Relaxed structures from a DFT study of CH3CH2OH adsorbed on Rh(111) precovered with 1.3 hfac per nm²

They can include metastable forms and reference structures, such as a clean host or a free molecule. Learned potentials proposed many of the starting structures, and made any amorphous part.

A slab (C12F12H8O5Rh100), relaxed in rev-vdW-DF2 with the first 50 atoms held:
137
Lattice="13.4753 0 0 -6.7377 11.67 0 0 0 25" pbc="T T F"
Rh 0 1.556 6
Rh 2.695 1.556 6
Rh 5.39 1.556 6
Rh 8.085 1.556 6
Rh 10.78 1.556 6
Rh -1.347 3.89 6
Rh 1.348 3.89 6
Rh 4.043 3.89 6
Rh 6.738 3.89 6
Rh 9.433 3.89 6
Rh -2.695 6.224 6
Rh 0 6.224 6
Rh 2.695 6.224 6
Rh 5.39 6.224 6
Rh 8.085 6.224 6
Rh -4.043 8.558 6
Rh -1.347 8.558 6
Rh 1.348 8.558 6
Rh 4.043 8.558 6
Rh 6.738 8.558 6
Rh -5.39 10.892 6
Rh -2.695 10.892 6
Rh 0 10.892 6
Rh 2.695 10.892 6
Rh 5.39 10.892 6
Rh 1.348 0.778 8.2
Rh 4.043 0.778 8.2
Rh 6.738 0.778 8.2
Rh 9.433 0.778 8.2
Rh 12.128 0.778 8.2
Rh 0 3.112 8.2
Rh 2.695 3.112 8.2
Rh 5.39 3.112 8.2
Rh 8.085 3.112 8.2
Rh 10.78 3.112 8.2
Rh -1.347 5.446 8.2
Rh 1.348 5.446 8.2
Rh 4.043 5.446 8.2
Rh 6.738 5.446 8.2
Rh 9.433 5.446 8.2
Rh -2.695 7.78 8.2
Rh 0 7.78 8.2
Rh 2.695 7.78 8.2
Rh 5.39 7.78 8.2
Rh 8.085 7.78 8.2
Rh -4.043 10.114 8.2
Rh -1.347 10.114 8.2
Rh 1.348 10.114 8.2
Rh 4.043 10.114 8.2
Rh 6.738 10.114 8.2
Rh 1.349 2.33 10.345
Rh -0.007 4.668 10.35
Rh 2.696 4.673 10.345
Rh 5.397 4.67 10.348
Rh -2.702 9.33 10.347
Rh 5.387 0.001 10.35
Rh 8.093 0.01 10.37
Rh -1.335 2.317 10.388
Rh 4.017 2.32 10.395
Rh 6.749 2.33 10.376
Rh 9.438 2.339 10.397
Rh 8.087 4.674 10.368
Rh 10.762 4.654 10.369
Rh -1.354 6.996 10.351
Rh 1.343 7.007 10.352
Rh 4.055 7.01 10.355
Rh 6.763 7.001 10.423
Rh 9.429 6.995 10.364
Rh -0.031 9.324 10.392
Rh 2.694 9.34 10.351
Rh 5.402 9.338 10.376
Rh 8.08 9.31 10.402
Rh -4.048 11.662 10.354
Rh 4.067 11.655 10.389
Rh 6.739 11.658 10.363
Rh 5.37 1.566 12.525
Rh 10.798 1.556 12.517
Rh -1.34 3.912 12.517
Rh 4.032 3.915 12.518
Rh 6.695 3.894 12.504
Rh 1.357 3.951 12.508
Rh -2.653 6.206 12.55
Rh 0.024 6.233 12.514
Rh 2.7 6.24 12.519
Rh 5.366 6.218 12.523
Rh -4.022 8.629 12.539
Rh 1.334 8.562 12.521
Rh 4.006 8.554 12.516
Rh -2.665 10.937 12.508
Rh 0.005 10.896 12.517
Rh 2.69 10.882 12.516
Rh 8.071 1.541 12.601
Rh 0.003 1.647 12.551
Rh 2.672 1.586 12.599
Rh 9.436 3.897 12.577
Rh -1.363 8.57 12.605
Rh 6.739 8.566 12.574
Rh -5.359 10.9 12.554
Rh 8.098 6.216 12.758
Rh 5.4 10.91 12.767
O 1.249 1.315 14.246
O -2.774 8.278 14.253
C -2.99 6.915 14.467
C -5.689 11.617 14.473
O 9.063 4.175 14.602
O 6.452 8.876 14.565
O 8.354 1.61 14.728
C 9.025 6.638 14.665
C 6.33 11.321 14.675
C 8.424 5.339 14.761
C 5.776 9.999 14.756
H 5.682 1.156 15.018
H 8.452 2.564 15.002
H 8.465 7.463 15.123
H 12.508 0.451 15.174
F 6.397 4.178 15.291
F 3.831 8.722 15.342
H 1.05 11.414 15.294
F -0.78 6.841 15.402
F -3.455 11.447 15.351
C -2.058 6.419 15.585
C -4.762 11.171 15.615
C 7.696 0.76 15.709
F -2.031 5.076 15.698
C 7.211 5.204 15.687
C 4.576 9.801 15.691
F 3.748 10.876 15.732
F 6.458 6.309 15.775
F -4.852 9.858 15.893
C 6.25 1.119 15.968
H 6.144 2.086 16.475
H 5.786 0.341 16.593
H 8.301 0.81 16.629
F 1.659 0.177 16.752
F -2.469 6.917 16.783
F 7.637 4.887 16.938
F 5.018 9.586 16.952

A slab (C12F12H8O5Rh100), relaxed in rev-vdW-DF2 with the first 50 atoms held:
137
Lattice="13.4753 0 0 -6.7377 11.67 0 0 0 25" pbc="T T F"
Rh 0 1.556 6
Rh 2.695 1.556 6
Rh 5.39 1.556 6
Rh 8.085 1.556 6
Rh 10.78 1.556 6
Rh -1.347 3.89 6
Rh 1.348 3.89 6
Rh 4.043 3.89 6
Rh 6.738 3.89 6
Rh 9.433 3.89 6
Rh -2.695 6.224 6
Rh 0 6.224 6
Rh 2.695 6.224 6
Rh 5.39 6.224 6
Rh 8.085 6.224 6
Rh -4.043 8.558 6
Rh -1.347 8.558 6
Rh 1.348 8.558 6
Rh 4.043 8.558 6
Rh 6.738 8.558 6
Rh -5.39 10.892 6
Rh -2.695 10.892 6
Rh 0 10.892 6
Rh 2.695 10.892 6
Rh 5.39 10.892 6
Rh 1.348 0.778 8.2
Rh 4.043 0.778 8.2
Rh 6.738 0.778 8.2
Rh 9.433 0.778 8.2
Rh 12.128 0.778 8.2
Rh 0 3.112 8.2
Rh 2.695 3.112 8.2
Rh 5.39 3.112 8.2
Rh 8.085 3.112 8.2
Rh 10.78 3.112 8.2
Rh -1.347 5.446 8.2
Rh 1.348 5.446 8.2
Rh 4.043 5.446 8.2
Rh 6.738 5.446 8.2
Rh 9.433 5.446 8.2
Rh -2.695 7.78 8.2
Rh 0 7.78 8.2
Rh 2.695 7.78 8.2
Rh 5.39 7.78 8.2
Rh 8.085 7.78 8.2
Rh -4.043 10.114 8.2
Rh -1.347 10.114 8.2
Rh 1.348 10.114 8.2
Rh 4.043 10.114 8.2
Rh 6.738 10.114 8.2
Rh 2.69 0.001 10.344
Rh 5.398 0.004 10.342
Rh -2.692 9.331 10.342
Rh 8.093 0.012 10.369
Rh 1.336 2.329 10.366
Rh 4.021 2.324 10.395
Rh 6.754 2.337 10.372
Rh 9.434 2.348 10.397
Rh 12.123 2.329 10.351
Rh -0.007 4.663 10.354
Rh 2.693 4.667 10.352
Rh 5.397 4.675 10.353
Rh 8.087 4.684 10.37
Rh 10.761 4.657 10.376
Rh -1.352 6.994 10.353
Rh 1.345 7 10.353
Rh 4.055 7.01 10.357
Rh 6.765 7.023 10.436
Rh 9.431 7 10.361
Rh -5.385 9.339 10.422
Rh -0.024 9.321 10.391
Rh 2.696 9.337 10.353
Rh 5.4 9.346 10.381
Rh 4.057 11.665 10.37
Rh 6.735 11.666 10.36
Rh 5.398 1.566 12.521
Rh 10.782 1.562 12.502
Rh -1.329 3.888 12.519
Rh 1.355 3.914 12.52
Rh 4.031 3.9 12.523
Rh 6.7 3.898 12.504
Rh 0.031 6.217 12.516
Rh 2.703 6.225 12.524
Rh 5.372 6.228 12.528
Rh 4.008 8.542 12.521
Rh -4.003 8.616 12.531
Rh 1.342 8.552 12.522
Rh -5.311 10.899 12.512
Rh -2.635 10.928 12.495
Rh 0.011 10.891 12.515
Rh 2.689 10.877 12.513
Rh 2.706 1.545 12.586
Rh 8.074 1.543 12.602
Rh -0.006 1.595 12.602
Rh 9.434 3.902 12.585
Rh -2.646 6.2 12.556
Rh -1.346 8.561 12.602
Rh 6.755 8.597 12.603
Rh 5.355 10.913 12.705
Rh 8.099 6.23 12.755
O -2.772 8.283 14.246
O 1.687 0.33 14.296
C 0.455 0.883 14.525
C -2.99 6.919 14.468
O 6.853 9.352 14.544
O 9.032 4.19 14.608
C 12.734 0.018 14.655
O 8.352 1.612 14.736
C 9.023 6.655 14.663
C 5.879 10.243 14.701
C 8.406 5.363 14.759
H 5.674 1.144 15.006
H 8.435 2.569 15.006
H 11.901 0.543 15.131
H 8.472 7.488 15.12
F 6.369 4.228 15.313
F 4.317 8.489 15.255
H 1.045 11.417 15.301
F 1.518 2.856 15.403
F -0.778 6.809 15.396
C 0.529 1.958 15.621
C -2.068 6.432 15.596
C 4.759 9.721 15.622
C 7.686 0.764 15.713
F -0.633 2.641 15.745
F -2.086 5.095 15.748
C 7.188 5.259 15.681
F 6.441 6.376 15.727
F 3.673 10.538 15.674
C 6.239 1.124 15.959
H 6.131 2.1 16.448
H 5.774 0.359 16.599
H 8.284 0.817 16.638
F 0.783 1.376 16.823
F -2.458 6.982 16.779
F 7.602 4.983 16.945
F 5.233 9.607 16.883
